compound, case, theory, remark, result
clean Ir(111), "band of the rock of CH3 bonded to C (mixed with the twist of CH2 bonded to C and Ir; twist of CH2 bonded to C and Zn; the highest in wavenumber of 3 such; 2 modes per cell) at the reacting site after the step ZnEt2 → ZnEt* + Et*, lateral cell size 1.0 nm²", r²SCAN+rVV10, such values missed their lab check in r2SCAN+rVV10; noisy force constants; the product may have lower forms, harmonic wavenumber of the band's lowest mode 1229 cm-1; harmonic wavenumber of the band's highest mode 1236 cm-1
bare buckled-dimer Ge(100)-p(2×2) surface, "band of the rock of CH3 bonded to N (mixed with the rock of CH3 bonded to C; N-C stretch of CH2 bonded to C and N; the higher in wavenumber of 2 such; 6 modes per cell) at the reacting site after the step Hf(NEtMe)4 → Hf(NEtMe)3* + NEtMe*, lateral cell size 1.3 nm²", r²SCAN+rVV10, the product may have lower forms, harmonic wavenumber of the band's lowest mode 1139 cm-1; harmonic wavenumber of the band's highest mode 1232 cm-1; harmonic wavenumber (as seen by a field normal to the surface) 1224 cm-1; harmonic wavenumber (as seen by a field parallel to the surface) 1161 cm-1
amorphous SiO2 surface with 4.1 OH groups per nm², "band of the Si-O stretch of OH bonded to Si (mixed with the motion of the slab's own bonds; the higher in wavenumber of 2 such; 4 modes per cell) at the reacting site before the step O-H* + O-MoOCl3* → (O)2MoOCl2* + HCl (earlier: MoOCl4 binds at O-H and loses Cl as HCl), lateral cell size 1.5 nm²", r²SCAN+rVV10, "such values missed their lab check in r2SCAN+rVV10; one small patch, and a learned potential made the glass", harmonic wavenumber of the band's lowest mode 990 cm-1; harmonic wavenumber of the band's highest mode 1046 cm-1
clean Mo(110), "band of the bend of CH bonded to two C and two Mo (mixed with the C-C stretch of CH bonded to two C and two Mo; the 3rd highest in wavenumber of 7 such; 2 modes per cell) at the reacting site after the step RuCp2 → Ru(C5H5)* + C5H5*, lateral cell size 1.1 nm²", r²SCAN+rVV10, such values missed their lab check in r2SCAN+rVV10; the product may have lower forms, harmonic wavenumber of the band's lowest mode 1230 cm-1; harmonic wavenumber of the band's highest mode 1248 cm-1
(0001)-oriented α-Al2O3 with a hydroxylated surface (15.3 bridging OH sites/nm²), "band of the Al-O stretch of OH bonded to two Al (mixed with the bend of OH bonded to two Al; 3 modes per cell) at the reacting site after the step O-H* + O-MoF5* → (O)2MoF4* + HF (earlier: MoF6 binds at O-H and loses F as HF), lateral cell size 1.4 nm²", r²SCAN+rVV10, "such values missed their lab check in r2SCAN+rVV10; the product may have lower forms; less sure, as it couples to atoms that were held", harmonic wavenumber of the band's lowest mode 701 cm-1; harmonic wavenumber of the band's highest mode 719 cm-1
TiN(111) with a full layer of O where the next N would be and H on 1/3 of those O, "band of the skeletal bend at Ti bonded to three N and three O (mixed with the motion of the slab's own bonds; 4 modes per cell), lateral cell size 0.9 nm²", r²SCAN+rVV10, "such values missed their lab check in r2SCAN+rVV10; an idealized termination; less sure, as it couples to atoms that were held", harmonic wavenumber of the band's lowest mode 304 cm-1; harmonic wavenumber of the band's highest mode 320 cm-1
bare β-Ga2O3(010), "band of the antisymmetric C-H stretch of CH3 bonded to N (mixed with the C-H stretch of CH3 bonded to Si; the lower in wavenumber of 2 such; 2 modes per cell) at the reacting site after the step SiMe3(NMe2) → SiMe3* + NMe2*, 1.4 nm² cell", r²SCAN+rVV10, such values missed their lab check in r2SCAN+rVV10; the product may have lower forms, harmonic wavenumber of the band's lowest mode 3053 cm-1; harmonic wavenumber of the band's highest mode 3069 cm-1
bare Al(111), "band of the skeletal bend at C bonded to O and Ru (mixed with the skeletal bend at Ru bonded to three Al and six C; symmetric Ru-C stretch of C bonded to O and Ru; the 2nd highest in wavenumber of 3 such; 2 modes per cell) at the reacting site after the step Ru(dmbd)(CO)3 → Ru(dmbd)(CO)2* + CO* (dmbd = 2,3-dimethylbutadiene), 1.1 nm² cell", r²SCAN+rVV10, such values missed their lab check in r2SCAN+rVV10; the product may have lower forms, harmonic wavenumber of the band's lowest mode 443 cm-1; harmonic wavenumber of the band's highest mode 469 cm-1
AlN(10-10) with all Al on-top sites singly occupied by NH2 and all N on-top sites by H, "band of the Al-N stretch of NH2 bonded to Al and Mo (mixed with the wag of NH2 bonded to Al; 2 modes per cell) at the reacting site after the step N-H* + MoO2Cl2 → N-MoO2Cl* + HCl, lateral cell size 0.9 nm²", r²SCAN+rVV10, "the product may have lower forms; less sure, as it couples to atoms that were held", harmonic wavenumber of the band's lowest mode 636 cm-1; harmonic wavenumber of the band's highest mode 650 cm-1
bare Si(111)-2×2 with adatoms, "band of the antisymmetric deformation of GeH3 bonded to Si (4 modes per cell) at the reacting site after the step Ge2H6(g) → GeH3* + GeH3* (at an adatom and the nearest rest atom (bare Si and bare Si)), lateral cell size 1.5 nm²", r²SCAN+rVV10, the product may have lower forms, harmonic wavenumber of the band's lowest mode 871 cm-1; harmonic wavenumber of the band's highest mode 878 cm-1
2×1-reconstructed (001) face of Si0.5Ge0.5 otherwise covered with hydrogen, "band of the antisymmetric Ge-H stretch of GeH3 bonded to Si (4 modes per cell) at the reacting site after the step Ge2H6(g) → GeH3* + GeH3* (at the two atoms of one dimer (bare Si and bare Si)), lateral cell size 2.5 nm²", r²SCAN+rVV10, the product may have lower forms, harmonic wavenumber of the band's lowest mode 2132 cm-1; harmonic wavenumber of the band's highest mode 2142 cm-1